Co4CuNiSe8 [#216]
functional: r²SCAN
volume: 17 Å^3/atom

Ag2CoF8Tl [#10]
functional: r²SCAN+U
volume: 15 Å^3/atom

CLa2Sb2Sc2 [#139]
functional: r²SCAN
volume: 25 Å^3/atom

FeKO4P [#14]
functional: r²SCAN+U
volume: 15 Å^3/atom